First-principles data

r2SCAN+rVV10 shifted to the HSE06 gap predicts that Ag2PbHgCl6 (R3) has a refractive index n (λ → ∞) of 2.05, a high-frequency dielectric constant of 4.18, a n(589 nm) of 2.12, a birefringence Δn at long wavelengths of 0.035, a birefringence value (Δn) at λ = 589 nm of 0.044 and a V-number of 16.
r2SCAN+U shifted to the HSE06 gap gives orthorhombic Ce₄O₃Cl₄ (No. 25) a refractive index n (λ → ∞) of 2.36, a high-frequency dielectric constant of 5.55, a n(589 nm) of 2.31, a birefringence Δn at long wavelengths of 0.120, a birefringence value (Δn) at λ = 589 nm of 0.253 and a direct optical absorption onset E_onset at 1 μm⁻¹ of 1.54 eV.